{"compound": "2H-AlN", "system": "Zr dopant on an Al site neighboring a S dopant on a N site, charge +1, spin 1/2, about Cs symmetry, nucleus: Al with 3 N at 1.85 to 1.86 Å and 1 S at 2.20 Å, 3.75 Å from the atom with the most spin, mean of 2 alike", "method": "PBEsol on HSE06 geometries", "²⁷Al C_Q [MHz]": 12.0, "∫(ρ↑ − ρ↓) dV over the atom's Voronoi cell [electrons]": 0.007}